DFT (PBEsol) run on Cd₂TiSnO₆ [R3], +2% (0001) biaxial strain finished: electron effective mass = 0.32 electron masses
rev-vdW-DF2 run on PbSb2O6 [P-31m], +2.4% biaxial strain in the (10-10) plane finished: electron effective mass = 0.38 electron masses
DFT (PBEsol) run on Ni₃Sn₂Sb₂ [C2/m], +1% (100) biaxial strain finished: calculated band gap = 0.0 eV
DFT (PBE) run on NbTi₃O₈ [Pmm2], +1.2% (010) biaxial strain (remark: doubtful) finished: density of states within about 0.4 eV of the Fermi level = 0.337 states/eV per atom
DFT (PBE) run on ordered Ba₀.₅Sr₀.₅TiO₃ [Amm2], [010], [001] shear strain component = +2.4% finished: mean distance to the nearest neighbour = 2.060 Å, shortest distance from Sr to its first shell of neighbours = 2.664 Å, longest distance from Sr to its first shell of neighbours = 3.065 Å
PET-OMAD-S (machine-learned potential) run on K2PbClF6 [Fm-3m] finished: volume = 21 Å³ per atom
DFT (PBE) run on Ti₃C₂ [R3m], ε_biax = +3% in the (0001) plane, all other strains zero finished: density of states within about 0.2 eV of the Fermi level = 0.466 states/eV per atom, energy relative to the unstrained cell = 29.09 meV/atom, mean in-plane stress, positive in tension = 12.22 GPa
r2SCAN meta-GGA run on Al₄NPAs₂ [P4̄2m], same cell size and shape as Ga₄NPAs₂ finished: calculated smallest direct gap = 0.268 eV